r2SCAN meta-GGA predicts that the 11 non-hydroxyl O atoms (those within 4 Å of the defect) at interstitial H (charge -1; as a hydroxyl; nearest metals Ga at 2.3 Å, Zn at 2.4 Å, In at 2.6 Å, Zn at 2.9 Å and In at 3.0 Å) in amorphous InGaZnO4 with a low mass density of 4.75 g cm⁻³ (remark: not checked against measurements; a learned potential made the glass; metals trap two of the electrons, and in HSE06 such forms are almost never as stable as charge +1; without the cell's charged background, about 0.2 eV higher per unit of positive charge) has an average initial-state O 1s core-level binding energy shift relative to the same atoms in the defect-free structure of -0.16 eV.